First-principles data

2H-tungsten(IV) selenide, P<sub>Se</sub>–N<sub>Se</sub> pair, 2H polytype, at the measured lattice, charge 0, C1 symmetry, local vibrational mode: the highest of 7
functional: DFT (r2SCAN)
KE(defect N)/KE(mode): 0.97
inclination to the c axis of the motion of the nitrogen atom in the defect: 82 deg

fluorinated bixbyite Y<sub>2</sub>O<sub>3</sub>(111) with 3.1 F/nm², reaction Y* + 3 F* + 2 HCOOH(g) → Y vacancy + YF(HCOO)2(g) + 2 HF(g) at a top Y atom (originally bonded to 3 O and 3 F), surface area of 1.94 nm² per cell
functional: r2SCAN+rVV10
remark: this method missed its lab check on which materials etch
overall reaction energy per atom removed: 8.13 eV

HfZrO<sub>4</sub> (hafnium zirconate) (P-1), point defect Cd<sub>Hf</sub>, atomically ordered alloy
functional: DFT (r2SCAN)
remark: this charge state isn't settled
Bader charge of the Cd atom in charge state +1: 1.36 e

Ru (elemental ruthenium) (P6<sub>3</sub>/mmc), (0001) cleavage through a layer of substitutional Rh on Ru sites, Rh coverage 3.95 atoms nm⁻² or 1 per 4 primitive 1×1 cells, no net cell charge, cleavage through a 2.13 Å interlayer gap, Rh on the relaxed free surface after separation
functional: DFT (r2SCAN)
work function (of the face with Rh): 5.00 eV

Nb diffusion along the Σ3 (111)[1-10] symmetric tilt grain boundary in bcc Mo
functional: DFT-PBEsol
remark: the same calculation in r2SCAN missed its lab check
migration barrier of the Nb_Mo–V_Mo complex in the [1-10] direction: 1.36 eV
migration barrier of the Nb_Mo–V_Mo complex in the [11-2] direction: 1.36 eV
diffusion barrier of the Nb interstitial or interstitialcy along [1-10]: 2.04 eV
diffusion barrier of the Nb interstitial or interstitialcy along [11-2]: 2.04 eV

LiF (100), reaction Li(acnac)* → Li vacancy + Li(acnac)(g) (acnac = 4-iminopent-2-en-2-olate) at a top Li atom (originally bonded to 5 F), surface area of 1.18 nm² per cell
functional: ωB97M-V//r2SCAN+rVV10
remark: not checked against measurements
energy to desorb the etch product: 2.39 eV

β-Si<sub>3</sub>N<sub>4</sub>(0001) with Cl and NH coverages of 6.0 and 6.0 nm⁻², etch step (*N)2(*NH)SiCl + HCl(g) + H2O(g) → (*N)(*NH)SiCl2 + *NH + H2O(g) (HCl breaking the Si-N back bond (to *N), with H2O as the proton's relay), simulation cell of 1.50 nm²
functional: r2SCAN+rVV10
remark: one edge is a state of the slab's back
vacuum-referenced highest occupied eigenvalue of the slab prior to the step: -6.42 eV
E<sub>LUMO</sub> (slab, before reaction, vs. vacuum): -1.85 eV

α-aluminum(III) oxide, H<sub>i</sub>–Zr<sub>Al</sub> pair, charge +1, spin 1/2, about C1 symmetry, nucleus: Al with 6 O at 1.83 to 2.04 Å, 3.36 Å from the atom with the most spin
functional: r2SCAN on HSE06 geometries
remark: this charge is never the stable one; the isotropic part lacks core polarization
²⁷Al Fermi contact coupling A<sub>iso</sub>: 9.16 MHz
²⁷Al dipolar hyperfine coupling b (A<sub>∥</sub> = a<sub>iso</sub> + 2b): 1.45 MHz

regular Si-Si bond site in the near-interface region of SiO<sub>2</sub> on (001)-oriented Si<sub>0.5</sub>Ge<sub>0.5</sub> pseudomorphically strained to Si, 1.6 Å into the Si0.5Ge0.5 from interface 1, total charge 0, reaction: Si-Si + NH3 → Si-NH2 + H-Si
functional: HISS + transition-state theory with a kT/h prefactor
remark: one path at one site in one model; the bonds that change differ from those named; an end point may not be fully relaxed; not checked against measurements
log10 k_−1 (k_−1 in s⁻¹, reverse step, ZPE-corrected) at 125 °C: -10.5
log10 k_−1 (k_−1 in s⁻¹, reverse step, ZPE-corrected) at 400 °C: -0.7

hafnon (hafnium(IV) silicate), La<sub>Hf</sub>–Al<sub>Si</sub> pair, charge -1, spin 1/2, about C1 symmetry, nucleus: O with 1 Si at 1.64 Å and 2 Hf at 2.13 to 2.27 Å, 2.59 Å from the atom with the most spin
functional: r2SCAN on HSE06 geometries
nuclear quadrupole coupling constant of ¹⁷O: 3.08 MHz
Voronoi spin population of the atom: 0.023 electrons

amorphous As<sub>2</sub>Se<sub>3</sub> network, one NH3 molecule, energetically preferred site in one glass model, centered 2.56 Å from the nearest atom of the unperturbed network, closest approach N–As at 2.50 Å, guest at rest
functional: r2SCAN+rVV10
remark: a learned potential made the glass
highest harmonic normal-mode frequency of the gas species with the glass network fixed: 3530 cm-1
2nd highest guest harmonic frequency in the frozen-host approximation: 3490 cm-1
3rd highest guest harmonic frequency in the frozen-host approximation: 3380 cm-1
harmonic wavenumber ν̃ of the 4th highest guest mode in a rigid glass matrix: 1620 cm-1
harmonic wavenumber ν̃ of the 5th highest guest mode in a rigid glass matrix: 1590 cm-1
harmonic wavenumber ν̃ of the 6th highest guest mode in a rigid glass matrix: 1080 cm-1

m-hafnium(IV) oxide, O<sub>i</sub>–Ti<sub>Hf</sub> pair, charge -1, spin 1/2, about C1 symmetry, nucleus: Hf with 8 O at 2.05 to 2.33 Å, 2.12 Å from the atom with the most spin
functional: PBEsol on HSE06 geometries
remark: this charge is never the stable one; the isotropic part lacks core polarization
¹⁷⁷Hf Fermi contact hyperfine interaction: -20.4 MHz
dipolar ¹⁷⁷Hf hyperfine coupling constant T (A∥ = a<sub>iso</sub> + 2T): -0.50 MHz

non-crystalline In–Ga–Zn oxide with [In]:[Ga]:[Zn] = 1:3:2, O atom (bonded to 1 In, 1 Ga and 2 Zn; 2.54 Å from the defect) at an O vacancy with one H 3.9 Å away (charge -1; as H on metal; the missing O was bonded to 1 Ga and 3 Zn; the metals nearest to the vacant site are Ga at 1.6 Å, Zn at 1.6 Å, Ga at 2.0 Å, Ga at 3.2 Å and Ga at 3.3 Å)
functional: LAK on r2SCAN geometries
remark: such values missed their lab check; a learned potential made the glass; it may ionize in a larger cell; metals trap two of the electrons, and in HSE06 such forms are almost never as stable as charge +1; the sign means little, as η is near 1
electric quadrupole coupling constant C_Q of the O-17 nucleus: -3.20 MHz

TiN(111) terminated by a full NH layer at the next N lattice sites, reaction N-H* + TiBr4 → N-TiBr3* + HBr (first ligand exchange), A = 0.93 nm² per surface cell
functional: rev-vdW-DF2//r2SCAN+rVV10
remark: not checked against measurements
adsorption energy before reaction, E(adsorbed) − E(separated): -0.95 eV
energy of reaction between isolated reactants and isolated products: -0.02 eV
E<sub>rxn</sub> at the most stable site found (separated products vs. separated reactants): -0.77 eV
E<sub>rxn</sub> with the gaseous product still adsorbed, relative to the separated reactants: -0.50 eV
product desorption energy: 0.48 eV

fluorinated bixbyite In<sub>2</sub>O<sub>3</sub>(111) with 3.4 F/nm², ligand transfer F* + AlCl(CH3)2 → Cl* + AlF(CH3)2, which hands Cl to a top In atom (originally bonded to 3 O and 3 F), surface area of 1.78 nm² per cell
functional: RPBE//r2SCAN+rVV10
remark: r2SCAN+rVV10 missed its lab check on barriers; a higher saddle may lie on the way; a lower path may exist; the reagent may bind far more strongly at the surface's O; the saddle may be that of another motion
E<sub>a</sub> from the adsorbed state: 1.29 eV

tetragonal perovskite barium metatitanate, point defect Pt<sub>Ba</sub>
functional: DD-RSH-CAM
remark: the perfect host is probably unstable at 0 K; spin-orbit coupling matters here, and is left out; less sure for a partly filled d or f shell
transition level (5+/1+) above E<sub>v</sub>: 1.37 eV
transition level (5+/1+) below E<sub>c</sub>: 2.94 eV
donor level (1+/0) above E<sub>v</sub>: 1.76 eV
donor level (1+/0) below E<sub>c</sub>: 2.55 eV

interstitial O near the interface of SiO<sub>2</sub> on the polar faces of GaN, 5.1 Å into the GaN from interface 2, the N face, (000-1), of GaN against SiO2, bonded to 4 Ga at charge +2, bonded to 3 Ga at charge -2
functional: hybrid DFT (HSE06)
remark: one site in one model; a metastable level; this method missed its lab check; includes rebonding
defect level above the GaN VBM for a change of charge from -1 to -2 with atoms frozen in the initial-state geometry: 4.00 eV
Franck-Condon relaxation energy in charge state -2 after the vertical transition from -1: 1.78 eV
defect level above the GaN VBM for a change of charge from -2 to -1 with atoms frozen in the initial-state geometry: 0.98 eV
Franck-Condon relaxation energy in charge state -1 after the vertical transition from -2: 1.24 eV
mass-weighted displacement ΔQ between charge states -1 and -2: 10.0 amu^½ Å

WZ Ga<sub>0.67</sub>Sc<sub>0.33</sub>N(0001) between Ti-terminated TiB<sub>2</sub>(0001) plates with no voltage across them, 8 cation planes thick, ordered alloy with zigzag chains of the rarer cation, AlB<sub>2</sub>-type TiB<sub>2</sub> strained to fit the film, single domain
functional: LDA on r2SCAN+rVV10 geometries
remark: the same calculation in HSE06 missed its lab check; the electrode is strained by up to 5.3%; an interface reacted; rough, as the potential in the film isn't linear
n-type SBH (polarization away from the interface): 0.71 eV
electron barrier Φ<sub>e</sub> at the interface with positive bound polarization charge: 1.06 eV
φ<sub>Bp</sub> at the interface where P points from the electrode into the film: 2.33 eV
p-type SBH (polarization into the interface): 1.99 eV

the reaction Ni(EtCp)2(g) + 28 N2O(g) → Ni(s) + 14 CO2(g) + 9 H2(g) + 28 N2(g)
functional: rev-vdW-DF2
remark: this method missed its lab check, putting depositions too far uphill
reaction energy (electronic): -63.01 eV
Gibbs free energy of reaction at 200 °C and 1 bar partial pressure of each gas: -80.35 eV
Gibbs free energy of reaction at 300 °C and 1 bar partial pressure of each gas: -83.37 eV
Gibbs free energy of reaction at 400 °C and 1 bar partial pressure of each gas: -86.47 eV

amorphous Ga2O3, Ga atom (with a share of the trapped electrons; neighbours O at 1.92, 1.95 and 1.97 Å; H at 1.95 Å; nearest metal Ga at 2.48 Å; 1.46 Å from the defect) at an O vacancy holding one H (charge -1; as H on metal; the missing O was bonded to 3 Ga; nearest metals Ga at 1.5 Å, Ga at 1.8 Å, Ga at 2.2 Å, Ga at 3.3 Å and Ga at 3.4 Å)
functional: LAK on r2SCAN geometries
remark: such values missed their lab check; a learned potential made the glass; metals trap two of the electrons
gallium-71 quadrupolar coupling C_Q: -24.8 MHz
quadrupolar asymmetry parameter η<sub>Q</sub>: 0.44

diamond cubic Si (Fd-3m), B on Si's site next to S on Si's site, in its lowest form at each charge
functional: DD-r2SCAN
relaxation volume ΔV<sub>rel</sub> of the +1 charge state, Fermi energy at the valence band edge: -11.3 Å3
relaxation volume for q = +1, E<sub>F</sub> at the CBM: -14.0 Å3
change in formation energy per unit tensile biaxial strain in the (001) plane for charge state +1 with the Fermi level at the valence band maximum: 88 meV/%
lowest slope of formation energy vs. tensile strain among defect orientations, uniaxial stress along [110], charge +1, Fermi level at the valence band maximum: 1 meV/%
maximum strain derivative of the defect formation energy over orientations, uniaxial tension along [110], charge state +1, Fermi level at the VBM: 81 meV/%

GaN (hexagonal, P63mc) with 6.25% P occupancy on the N site (2.7×10²¹ cm⁻³), periodically doped with neutral impurities, r2SCAN cell parameters from before doping, excluding SOC
functional: HSE06 on r2SCAN geometries
remark: not checked against measurements
host-band free-carrier count per dopant: 0.00
calculated band gap of the pristine host: 3.199 eV
calculated occupied–unoccupied gap of the doped cell on the sampled k-grid: 2.380 eV

monoclinic zirconium(IV) oxide (P2<sub>1</sub>/c), Sr<sub>Zr</sub>–Si<sub>Zr</sub> pair, charge -2, C1 symmetry, local vibrational mode: the 2nd highest of 3, mainly a stretch of O-Si
functional: RPBE at r2SCAN's lattice
remark: its lab check passed, but had no case like this; the structure may be metastable in r2SCAN
harmonic vibrational frequency: 894 cm-1

CdTe (space group F-43m) doped with 2.3×10²⁰ cm⁻³ Li occupying 1.56% of the Cd sublattice, ordered doping with neutral centers, lattice parameters constrained to undoped r2SCAN+rVV10 values, excluding spin-orbit coupling
functional: TASK on r2SCAN geometries
remark: not checked against measurements
penetration of the Fermi level into the valence band: 0.079 eV
depth of the Fermi level below the CBM: 2.086 eV